Calculated properties

Q: What does r²SCAN+rVV10 give for neutral antisite titanium on the tantalum sublattice (next to 12 Co and 4 Ta) in Co₈Ta₃Ti in P4̄m2 (relative to the pure elements, supercell of 24 atoms) (remark: doubtful: it includes the strain energy of another functional's geometry)?
A: The formation enthalpy is -0.20 eV.

Q: What does r²SCAN+D3(BJ) give for a bromine substitutional on iodine (5-fold site) in SnKFI₂ in P2₁/m (1 of 12 replaced)?
A: The a-axis lattice constant is 8.227 Å, the b is 4.471 Å, the unit-cell edge length c is 9.133 Å, the mean dopant-site bond length (CN = 2) is 2.995 Å and the lattice volume change on a per-atom basis is -1.120 %.